First-principles data

We ran HSE06 on trigonal K3As2Br9 (space group P-3m1) and found that its calculated E_g (direct) is 2.41 eV and its calculated band gap with SOC is 2.37 eV.
When orthorhombic AlHgLi2F8 (space group Cmmm) is calculated with r2SCAN, the calculated E_g (direct) is 0.67 eV and the calculated band gap with SOC is 0.60 eV.
When Ba2NpRuO6 (space group Fm-3m) is calculated with r2SCAN, the calculated E_g (direct) is 0.12 eV and the calculated band gap with SOC is 0.00 eV.
When orthorhombic Mg2BaO3 (space group Immm) is calculated with GW (G0W0 from r2SCAN), the calculated E_g (direct) is 5.85 eV, the quasiparticle renormalization factor Z at the VBM is 0.78, the quasi-particle pole strength at the conduction band bottom is 0.85, the calculated band gap with SOC is 5.63 eV and the calculated lowest direct bandgap including spin-orbit interaction is 5.85 eV.
When monoclinic AgTeF5 (space group C2/c) is calculated with r2SCAN, the calculated E_g (direct) is 1.56 eV and the calculated band gap with SOC is 1.46 eV.
We ran HSE06 on monoclinic C11H8Cl2N2OZn (space group C2/c) and found that its calculated E_g (direct) is 4.15 eV and its calculated band gap with SOC is 4.15 eV.
We ran r2SCAN+rVV10 on monoclinic CrMgKSe3 (space group P2_1/m) and found that its calculated E_g (direct) is 1.00 eV.
When trigonal CaSr2Se3 (space group P-3m1) is calculated with HSE06, the calculated E_g (direct) is 3.77 eV, the calculated band gap with SOC is 2.86 eV and the calculated lowest direct bandgap including spin-orbit interaction is 3.64 eV.
When orthorhombic BaZnC2N4 (space group Pbca) is calculated with HSE06, the calculated E_g (direct) is 5.09 eV and the calculated band gap with SOC is 4.99 eV.
When cubic AlSrNaH6 (space group F-43m) is calculated with r2SCAN, the calculated E_g (direct) is 3.18 eV.
We ran HSE06 on CrSbO4 (space group P21/c) and found that its calculated E_g (direct) is 3.98 eV and its calculated band gap with SOC is 3.66 eV.
When monoclinic ScO6P (space group P2_1/c) is calculated with HSE06, the calculated E_g (direct) is 4.52 eV.
When C16H15N2O3P (space group P-1) is calculated with HSE06, the calculated E_g (direct) is 3.71 eV and the calculated band gap with SOC is 3.67 eV.
When rhombohedral WNb2Ba4O12 (space group R3m) is calculated with HSE06, the calculated E_g (direct) is 4.18 eV, the calculated band gap with SOC is 4.13 eV and the calculated lowest direct bandgap including spin-orbit interaction is 4.13 eV.
We ran HSE06 on trigonal BaMoAs2O8 (space group P-3) and found that its calculated E_g (direct) is 2.21 eV.
When triclinic C10H11NO4 (space group P-1) is calculated with HSE06, the calculated E_g (direct) is 3.78 eV and the calculated band gap with SOC is 3.78 eV.
When cubic CeLiFr2Br6 (space group Fm-3m) is calculated with HSE06, the calculated E_g (direct) is 4.80 eV.
We ran HSE06 on triclinic Li2C2O2N8·4H2O (space group P-1) and found that its calculated E_g (direct) is 4.68 eV and its calculated band gap with SOC is 4.43 eV.
When triclinic TiTl2KBr6 (space group P-1) is calculated with HSE06, the calculated E_g (direct) is 2.60 eV and the calculated band gap with SOC is 2.35 eV.
When tetragonal CuBa2TeO6 (space group I4/mmm) is calculated with HSE06, the calculated E_g (direct) is 3.09 eV and the calculated band gap with SOC is 2.96 eV.
When Sr5CaSe6 (space group C2/m) is calculated with HSE06, the calculated E_g (direct) is 3.59 eV, the calculated band gap with SOC is 2.90 eV and the calculated lowest direct bandgap including spin-orbit interaction is 3.53 eV.
We ran r2SCAN on NaGa(CO3)2 (space group R-3) and found that its calculated E_g (direct) is 5.54 eV.
We ran r2SCAN+U on trigonal PuScCdO6 (space group P-31c) and found that its calculated E_g (direct) is 1.88 eV and its calculated band gap with SOC is 1.58 eV.
When cubic Mo2CaO4 (space group Fd-3m) is calculated with HSE06, the calculated E_g (direct) is 3.00 eV.